Ru-decorated Σ3(112)/[1-10] STGB in fcc-Ir, substituting for Ir, 2.76 solute atoms per nm² by PBEsol with spin–orbit coupling + Landauer transport (remark: the same calculation in r2SCAN missed its lab check on pure metals' clean boundaries; the solute hardly binds there; the solute's site lies off the boundary plane; may not be converged) => segregation-induced change in GB specific resistance 0.026 fΩ m², resistance-area product 0.628 fΩ m², mean electron reflection probability 54.4 %, area-normalised Landauer conductance, G/A 0.8661 ×10¹⁵ S/m²